DFT results

PBE gives WIrB [Pnma] (no spin) a volumetric mass density of 17.65 g/cm³, a cohesion energy of 7.56 eV/atom and a D(E$_{F}$) of 0.28 per eV per atom.
PBE predicts that SrCu$_{3}$Mn$_{4}$O$_{12}$ [Im$\bar{3}$] has a volumetric mass density of 5.93 g/cm³, an energy above the lowest-energy combination of other phases of 32 meV atom⁻¹ and a cohesion energy of 4.74 eV/atom.
r2SCAN+U gives Ni$_{7}$Al$_{2}$O$_{10}$ [P$\bar{3}$m1] a volumetric mass density of 5.68 g/cm³ and an energy above the lowest-energy combination of other phases of 64 meV atom⁻¹.
r2SCAN+U predicts that CuNiMn3O8 [R3m] has a volumetric mass density of 5.00 g/cm³, an energy above the lowest-energy combination of other phases of 66 meV atom⁻¹ and a D(E$_{F}$) of 0.29 per eV per atom.
r2SCAN gives HfPd [Pnma] a volumetric mass density of 12.79 g/cm³, an energy above the lowest-energy combination of other phases of 18 meV atom⁻¹, a cohesion energy of 5.90 eV/atom and a D(E$_{F}$) of 0.68 per eV per atom.
r2SCAN+rVV10 gives K3Li3P2 [R-3m] a volumetric mass density of 1.59 g/cm³, an energy above the lowest-energy combination of other phases of 36 meV atom⁻¹ and a cohesion energy of 2.39 eV/atom.
r2SCAN predicts that Ba$_{5}$Ir$_{5}$Ga [Amm2] has a volumetric mass density of 8.86 g/cm³, a cohesion energy of 4.75 eV/atom and a D(E$_{F}$) of 0.43 per eV per atom.
PBE gives NaBH$_{4}$ [Cc] a volumetric mass density of 0.98 g/cm³ and a cohesion energy of 3.06 eV/atom. In experiments on NaBH4 (phase not stated), the density is 1.07 g/cm³ (298 K, cubic crystals).
PBE gives Li$_{2}$FeN [P6/mmm] a volumetric mass density of 3.24 g/cm³, an energy above the lowest-energy combination of other phases of 54 meV atom⁻¹, a cohesion energy of 3.65 eV/atom and a D(E$_{F}$) of 0.35 per eV per atom.
PBE predicts that LaCo$_{2}$Cu$_{3}$ [P6/mmm] has a volumetric mass density of 8.24 g/cm³, an energy above the lowest-energy combination of other phases of 107 meV atom⁻¹, a cohesion energy of 4.16 eV/atom and a D(E$_{F}$) of 0.93 per eV per atom.
PBE gives Zr$_{2}$Co [I4/mcm] a volumetric mass density of 7.25 g/cm³, an energy above the lowest-energy combination of other phases of -10 meV atom⁻¹, a cohesion energy of 6.07 eV/atom and a D(E$_{F}$) of 1.34 per eV per atom.
r2SCAN gives Cs3Li5Mo4O16 [R3] a volumetric mass density of 3.30 g/cm³, an energy above the lowest-energy combination of other phases of 25 meV atom⁻¹ and a cohesion energy of 5.09 eV/atom.